Calculated properties

| crystal | symmetry | system | theory | calculated E_gap [eV] |
|---|---|---|---|---|
| NbCoCu4 | F-43m | biaxially strained by -1.5% in the (001) plane | HSE06 hybrid DFT | 0.00 |
| M-type lutetium tantalate | - | biaxially strained by -1% in the (100) plane | WC | 3.95 |
| La2FeCoO6 | R-3 | - | r2SCAN meta-GGA | 1.17 |
| Ag8In3Au | R3m | - | HSE06 hybrid DFT | 0.00 |
| BeCdSi2As4 | I-4 | - | HSE06 hybrid DFT | 1.82 |
| LuF3 | Pm-3m | - | WC | 6.69 |
| stannite-type CuMn2InSe4 | - | uniaxial strain ∥ [110]: +0.5% | HSE06 hybrid DFT | 1.89 |
| CuGa4MnSe8 | R3m | biaxially strained by +3% in the (0001) plane | HSE06 hybrid DFT | 0.00 |
| Mo4TeS7 | R3m | - | r2SCAN+rVV10 | 1.02 |
| Mg2BeCd2HgSe6 | Pm | - | PBE0 | 2.75 |
| Al3B2Sb5 | I-4m2 | biaxially strained by -1.5% in the (001) plane | sX-LDA | 0.47 |
| BeAg2SnSe4 | I-42m | (001) in-plane biaxial strain of +2%, no out-of-plane cell relaxation | HSE06 hybrid DFT | 0.67 |
| BiSbP2Te6 | Cm | biaxially strained by -1.5% in the (100) plane | HSE06+D3(BJ) | 0.37 |
| MgPbSn2Se4 | P2/m | under +5.4% shear between [100] and [010] | r2SCAN0 | 0.34 |
| Cr2RhPt | Cmmm | using the V2RhPt cell parameters | TPSS | 0.00 |
| LaMnSi | P4/nmm | - | DFT (PBEsol) | 0.00 |